First-principles data

crystal	space group	method	result
PdNi3	Pmmm	DFT-LDA	volume 11.2 Å³/atom
GeSi5	Imm2	HSE06@PBE	calculated band gap 1.09 eV